First-principles data

ordered Si₀.₅Sn₀.₅ in R3̄m was studied in SCAN, where its cell volume per atom equals 26.8 A^3/atom.